DFT results

F13 Nb2 (P$\bar{1}$, no. 2) by r2SCAN+rVV10 -> zz component of the Nb electric-field-gradient tensor in its principal axis system 12.3 ×10²¹ V/m², electric field gradient asymmetry η at the niobium nucleus 0.86, size of the Nb NMR quadrupolar coupling C$_Q$ 94.8 MHz, highest-frequency Nb NQR line 14.8 MHz
Au6 Pd5 Sc1 (Immm, no. 71) by r2SCAN -> number of 3d electrons per scandium atom in filled states 1.7, centroid of the occupied Sc 3d PDOS (E$_F$ = 0) -3.31 eV, number of 4d electrons per palladium atom in filled states 9.4, centroid of the occupied Pd 4d PDOS (E$_F$ = 0) -2.31 eV, number of 5d electrons per gold atom in filled states 9.7, centroid of the occupied Au 5d PDOS (E$_F$ = 0) -4.46 eV
Cu3Cr4S8 (R3m) by r2SCAN -> shear modulus of elasticity 38.1 GPa, E 99.7 GPa, transverse contraction ratio 0.31, density 4.26 g/cm^3, bulk modulus of elasticity 85.9 GPa, universal anisotropy index A^U 0.26
RhIr3Ga4 (P4/mmm) by r2SCAN -> 400–700 nm absorption cross section per volume of a sphere in water in the small-particle limit 14 μm²/μm³, 700–1350 nm absorption cross section per volume of a sphere in water in the small-particle limit 6.6 μm²/μm³
As2 Cs2 Se1 Sn2 (C2/m, no. 12) by r2SCAN+rVV10 -> shortest Sn–As bond length 2.70 Å, shortest Sn–Se bond length 2.74 Å, shortest Cs–Se bond length 3.50 Å
ScRh2Si (I4/mmm) by r2SCAN -> interband part of Im ε(ω) at a photon energy of 3 eV 13, interband part of Im ε(ω) at a photon energy of 5 eV 14
C$_{13}$H$_{10}$ClN$_3$OS (P$\bar{1}$, no. 2) by r2SCAN+rVV10 -> size of the S NMR quadrupolar coupling C$_Q$ 33.6 MHz, highest-frequency S NQR line 19.0 MHz, zz component of the Cl electric-field-gradient tensor in its principal axis system 35.0 ×10²¹ V/m², electric field gradient asymmetry η at the chlorine nucleus 0.10, size of the Cl NMR quadrupolar coupling C$_Q$ 69.2 MHz, highest-frequency Cl NQR line 34.7 MHz
Al1 Y1 Zn11 (C2/m, no. 12) by r2SCAN -> spectral width of the hyperbolic regime 0.00 eV, average imaginary part of the interband relative permittivity (800–2500 nm) 39
Al3 Ga1 Rh2 Sc2 (Cm, no. 8) by r2SCAN -> shortest Rh–Al bond length 2.49 Å, shortest Rh–Ga bond length 2.54 Å, shortest Sc–Rh bond length 2.64 Å
Ca1 F5 Zn1 (C2/c, no. 15) by HSE06 -> calculated energy gap 0.73 eV
C$_{13}$H$_6$F$_5$NO$_2$ (P$\bar{1}$, no. 2) by r2SCAN+rVV10 -> effective mass m$_n$* for electrons 36° away from [11$\bar{1}$] 2.0 mₑ, conduction-band effective mass along the [1$\bar{1}$0] axis 3.1 mₑ, electron effective mass at 10° from the normal to the ab plane 14 mₑ
F5 Li1 Na1 Tl1 (C2/c, no. 15) by HSE06 -> calculated direct gap E$_g$^dir 5.22 eV, bandgap calculated with spin–orbit coupling (SOC) 5.13 eV, calculated direct band gap with SOC 5.20 eV